| compound | space group | system | theory | remark | substitutional energy [eV] |
|---|---|---|---|---|---|
| Ga3In3SSe5 | - | Pb_Ga defect (next to 1 In, 2 S and 1 Se) in a sheet, 1-in-9 replacement | PET-OMat-S (machine-learned potential) | - | 1.09 |
| Ca2SnO4 | Pbam | Sc substituting for Sn, 1 in 4 | PET-OMat-S+D3(BJ) (machine-learned potential) | - | -2.49 |
| CuPt6Sb | P4/mmm | Rh_Pt defect (next to 4 Cu and 8 Pt), 1-in-24 replacement | SOGGA | doubtful: it includes the strain energy of another functional's geometry | 0.28 |
| Ga2NV3 | P4132 | Cl_N defect, 1-in-4 replacement | hybrid DFT (HSE06) | - | 3.20 |
| AlB2-type TiB2 | P6/mmm | N substituting for B, 1 in 16 | MACE-MPA-0 (machine-learned potential) | - | 1.49 |
| ordered PdGe0.25Si0.75 | Pm | Zn_Si defect (site 3 of 3), 1-in-12 replacement | hybrid DFT (HSE06) | doubtful: it includes the strain energy of another functional's geometry | -0.40 |
| TiPdGe | P-62m | Cd substituting for Ge (next to 6 Pd and 3 Ti), 1 in 9 | DFT (r2SCAN) | - | 1.80 |
| ordered Cd0.8Zn0.2S0.8Te0.2 | I-4m2 | As_S defect (next to 4 Cd), 1-in-12 replacement | SevenNet-l3i5 (machine-learned potential) | - | 1.55 |